ωB97M-V/C-PCM//B3LYP-D4 run on NH3-induced splitting of SiF3-OSiH3 (SiO2 model cluster) at its Si–O bond under aqueous conditions, 3 additional explicit water molecules, 1 M etchant, associative mechanism (remark: this method missed its lab check; no saddle was found, so a constrained structure stands in for it) finished: Gibbs free energy change at 25 °C from the separated reactants to transition state 1 (Si-O bond-forming step) = 34.0 kJ mol⁻¹
ωB97M-V/C-PCM//B3LYP-D4 run on the aqueous cleavage of the Ge-Si bond of Ge(OSiH3)3-SiH3 (a cluster model of SiGe under its native oxide) by OH⁻, 3 further explicit waters, etchant at 1 mol/L, associative path (remark: this method missed its lab check; in ωB97M-V/SMD it lies below a neighboring minimum, so is no barrier from that side) finished: first transition-state free energy with respect to infinitely separated reactants (germanium–oxygen bond formation and hydrogen transfer, 25 °C) = 31.4 kJ mol⁻¹
r²SCAN-D4/SMD//B3LYP-D4 run on In-Sb bond breaking by OH⁻(aq) in InSb modeled as an InCl2(H2O)-SbH2 cluster, reactants plus 3 explicit H2O, etchant conc. 1 M, hydrolysis route (remark: this method missed its lab check; no saddle was found, so a constrained structure stands in for it; includes the metal's uptake of water; the metal may hold too few waters) finished: Gibbs energy of the first transition state relative to the separated reactants (In-Sb breaks, 25 °C) = 74.7 kJ/mol
PBE0-D3(BJ)/SMD//B3LYP-D4 run on Ge–H bond scission by OH⁻(aq) in the GeH(GeH3)2-H cluster model of germanium, 4 more waters included explicitly, 1 mol dm⁻³ etchant, proceeds directly with no adduct (remark: this method missed its lab check; no saddle was found, so a constrained structure stands in for it) finished: G_rel of the first TS (Ge-O forming, Ge-H breaking) at 25 °C, referenced to the free reactants = 122.8 kJ mol⁻¹
LC-ωPBE-D3(BJ)/SMD//B3LYP-D4 run on Ge-Si bond breaking by OH⁻(aq) in SiGe modeled as a Ge(SiH3)2(OH)-SiH3 cluster, 3 more waters included explicitly, 1 mol dm⁻³ etchant, proceeds directly with no adduct (remark: this method missed its lab check; no saddle was found, so a constrained structure stands in for it) finished: Gibbs free energy of the first transition state (Ge–O formation, Ge–Si cleavage and H transfer) relative to the separated reactants at 25 °C = 105.9 kJ mol⁻¹
PBE0-D3(BJ)/SMD//B3LYP-D4 run on Si–Si bond cleavage by HF in water at the (100)-like SiH(OH)-Si edge site of the H-terminated Si10 cage cluster, 3 additional explicit water molecules, 1 M etchant, associative mechanism (remark: this method missed its lab check; in ωB97M-V/SMD it lies below a neighboring minimum, so is no barrier from that side) finished: free energy of TS1 with respect to the isolated reactants at 25 °C (Si–F formation with 2 H transfers) = 51.5 kJ mol⁻¹
ωB97M-V/C-PCM//B3LYP-D4 run on wet-etch step in which aqueous F⁻ breaks the Si-O bond of the SiO2 cluster model Si(OH)F2-OSiH3, 3 additional explicit water molecules, 1 M etchant, associative mechanism (remark: this method missed its lab check; no saddle was found, so a constrained structure stands in for it) finished: Gibbs free energy change at 25 °C from the separated reactants to transition state 1 (Si-F bond-forming step) = 24.6 kJ mol⁻¹
r²SCAN-D4/SMD//B3LYP-D4 run on aqueous cleavage of the Si-H bond of Si(OSiH3)(SiH3)2-H (a cluster model of silicon's native oxide) by F⁻, 3 additional explicit water molecules, 1 M etchant, associative mechanism (remark: this method missed its lab check; no saddle was found, so a constrained structure stands in for it) finished: Gibbs free energy change at 25 °C from the separated reactants to transition state 1 (Si-F bond-forming step) = 44.5 kJ mol⁻¹
r²SCAN-D4/SMD//B3LYP-D4 run on aqueous cleavage of the Ge-Si bond of Ge(OSiH3)2(SiH3)-SiH3 (a cluster model of SiGe under its native oxide) by F⁻, 3 additional explicit water molecules, 1 M etchant, associative mechanism (remark: this method missed its lab check; no saddle was found, so a constrained structure stands in for it) finished: Gibbs free energy change at 25 °C from the separated reactants to transition state 1 (Ge-F bond-forming step) = 41.9 kJ mol⁻¹
PBE0-D3(BJ)/SMD//B3LYP-D4 run on the aqueous cleavage of the Ti-N bond of Ti(NH2)3-NHTi(NH2)3 (a cluster model of a nitrogen-rich nitride of Ti) by H3PO4, 3 further explicit waters, etchant at 1 mol/L, a path on which the metal first binds the new group (remark: this method missed its lab check; in ωB97M-V/SMD it lies below a neighboring minimum, so is no barrier from that side; includes the metal's uptake of water; the metal may hold too few waters; forms with a further bridge, which can be much lower, were left out) finished: Gibbs free energy change at 25 °C from the separated reactants to transition state 1 (Ti-O bond-forming step) = -375.8 kJ mol⁻¹
ωB97M-V/C-PCM//B3LYP-D4 run on aqueous Si(CH2SiH3)2(OH)-CH2SiH3 + F⁻ reaction (Si-C cleavage, SiC or SiCO cluster model), 3 additional explicit water molecules, 1 M etchant, associative mechanism (remark: this method missed its lab check; in ωB97M-V/SMD it lies below a neighboring minimum, so is no barrier from that side) finished: Gibbs free energy change at 25 °C from the separated reactants to transition state 1 (Si-F bond-forming step) = 65.6 kJ mol⁻¹
ωB97M-V/C-PCM//B3LYP-D4 run on HF-induced splitting of WO2(OH)-OWO2OH (WO3 model cluster) at its W–O bond under aqueous conditions, 3 additional explicit water molecules, 1 M etchant, pathway in which the metal first binds the incoming group (remark: this method missed its lab check; in ωB97M-V/SMD it lies below a neighboring minimum, so is no barrier from that side; includes the metal's uptake of water; the metal may hold too few waters; forms with a further bridge, which can be much lower, were left out) finished: Gibbs free energy change at 25 °C from the separated reactants to transition state 1 (W-F bond-forming step) = -34.7 kJ mol⁻¹